Simulation summary

formula	system	method	remark	As 3d5/2 binding energy (referenced to the vacuum level of the adsorbate-free surface, calibrated to one measured line) [eV]
bare m-ZrO₂(-111) surface	As atom (bonded to 3 H, and to Zr of the surface) of intact adsorbed AsH3, coverage 0.75 per nm²	HSE06 ΔSCF on r2SCAN+rVV10 geometries	its lab check passed, but had no case like this; its calibration, in a metal, may not carry over	48.47